Within HSE06 with spin-orbit coupling, ZnAl2SiP4 (Pmn21, #31) is found to have a calculated VBM–CBM gap of 2.21 eV.